Calculated properties

The (101) surface plane of ZnLa6Si2 [Ama2] was studied in r2SCAN meta-GGA, where its γ_surf equals 0.84 J/m².
Within r2SCAN meta-GGA, the (114) surface plane of Bi4Sr8OF2 [I4/mmm] is found to have a γ_surf of 0.56 J/m².
Within r2SCAN meta-GGA, the (111) surface plane of Pd3MnGe2 [Pnma] is found to have a γ_surf of 1.20 J/m².
The (10-13) surface plane of Ru3Mo [P63/mmc] was studied in r2SCAN meta-GGA, where its γ_surf equals 2.85 J/m².
Within r²SCAN+rVV10, the (011) surface plane of W5Ta11 [Pm] is found to have a γ_surf of 3.17 J/m².
The (214) surface plane of Au4LaBa3 [P4/mmm] was studied in r2SCAN meta-GGA, where its γ_surf equals 0.58 J/m².
Within r2SCAN meta-GGA, the (11-20) surface plane of Re2N [P-31m] is found to have a γ_surf of 0.12 J/m².
Within r2SCAN meta-GGA, the (110) surface plane of TiMnMgS4 [Imma] is found to have a γ_surf of 0.50 J/m².
The (110) surface plane of InAgTi4 [P4/mmm] was studied in r2SCAN meta-GGA, where its γ_surf equals 1.85 J/m².
Within r²SCAN+rVV10, the (01-18) surface plane of Ga2Sm2Te [R-3m] is found to have a γ_surf of 1.16 J/m².
Within r2SCAN meta-GGA, the (01-12) surface plane of Ga4RhNi3 [R3] (spin polarisation off) is found to have a γ_surf of 1.62 J/m².
Within r2SCAN meta-GGA, the (010) surface plane of ZnTi2N [Cmcm] is found to have a γ_surf of 1.76 J/m².
The (001) surface plane of Al2ZnNi5 [Cmmm] (spin polarisation off) was studied in r2SCAN meta-GGA, where its γ_surf equals 2.33 J/m².
The (201) surface plane of GaZnAgTe3 [C2221] was studied in r²SCAN+rVV10, where its γ_surf equals 0.48 J/m².
The (001) surface plane of Cu2CaO4 [I41/a] was studied in r²SCAN+U, where its γ_surf equals 1.43 J/m².
The (105) surface plane of CuTi2 [I4/mmm] was studied in r2SCAN meta-GGA, where its γ_surf equals 2.19 J/m².
The (11-1) surface plane of KC2O2N5 [P21/c] was studied in r2SCAN meta-GGA (remark: perhaps lowered by a distortion), where its γ_surf equals 0.11 J/m².
The (01-18) surface plane of Hf3YN4 [R-3m] was studied in r2SCAN meta-GGA, where its γ_surf equals 1.55 J/m².
The (110) surface plane of Sn4PbTe5 [I4/mmm] was studied in r²SCAN+rVV10, where its γ_surf equals 0.30 J/m².
Within r2SCAN meta-GGA, the (10-10) surface plane of Mg2Ag3SbO6 [R-3c] is found to have a γ_surf of 1.39 J/m².
The (110) surface plane of In3La [Pm-3m] was studied in r2SCAN meta-GGA, where its γ_surf equals 0.86 J/m².
The (103) surface plane of NiNbAs2 [Pnma] (spin polarisation off) was studied in r2SCAN meta-GGA, where its γ_surf equals 1.32 J/m².
The (100) surface plane of AgCu4Zr [F-43m] was studied in r2SCAN meta-GGA, where its γ_surf equals 1.76 J/m².
Within r2SCAN meta-GGA, the (10-14) surface of Pd4Ag3 [R-3m] is found to have a γ_surf of 1.35 J/m².
The (010) surface plane of mullite-type Al4Bi2O9 was studied in r²SCAN+rVV10, where its γ_surf equals 1.08 J/m².
Within r²SCAN+rVV10, the (10-12) surface of CaGa2 [P63/mmc] is found to have a γ_surf of 1.09 J/m².
Within r2SCAN meta-GGA, the (010) surface plane of NaYSiO4 (sodium yttrium orthosilicate) [Pnma] is found to have a γ_surf of 1.01 J/m².
The (30-31) surface plane of hexagonal perovskite barium nickelate (spin polarisation off) was studied in r2SCAN meta-GGA (remark: may be polar), where its γ_surf equals 1.11 J/m².
The (0001) surface of InGeSe [R-3m] was studied in r²SCAN+rVV10, where its γ_surf equals 0.13 J/m².
Within r2SCAN meta-GGA, the (102) surface plane of Pt2Fe [I4/mmm] is found to have a γ_surf of 1.96 J/m².
Within r2SCAN meta-GGA, the (111) surface plane of Ir2Co5 [C2/m] is found to have a γ_surf of 2.40 J/m².
The (0001) surface plane of Ga3Rh6Mn6Ge [R-3m] was studied in r2SCAN meta-GGA, where its γ_surf equals 1.59 J/m².